Computed values

formula & symmetry & theory & result \\
\hline
Ba$_{4}$Bi$_{2}$S & C2/m & r²SCAN+rVV10 & avg. Bader vol. (Ba) 31.9 Å3; avg. Bader vol. (Bi) 59.1 Å3; avg. Bader vol. (S) 36.4 Å3 \\
Mn$_{2}$AgAu$_{6}$ & C2/m & r²SCAN & avg. Bader vol. (Mn) 11.4 Å3; avg. Bader vol. (Ag) 15.9 Å3; avg. Bader vol. (Au) 19.1 Å3 \\
ScPt4ZnGa2 & P4/mmm & r²SCAN & avg. Bader vol. (Sc) 9.2 Å3; avg. Bader vol. (Pt) 19.8 Å3; avg. Bader vol. (Zn) 10.5 Å3; avg. Bader vol. (Ga) 11.6 Å3 \\
Zn$_{3}$InGa$_{2}$ & C2/m & r²SCAN & avg. Bader vol. (Zn) 16.7 Å3; avg. Bader vol. (In) 21.0 Å3; avg. Bader vol. (Ga) 19.0 Å3 \\